Ti2Ni12AlGa (I4/mmm, #139) by WC (remark: doubtful: it includes the strain energy of another functional's geometry) => alloy formation enthalpy from the P4/mmm parent compounds TiNi6Ga and TiNi6Al 0.775 meV/atom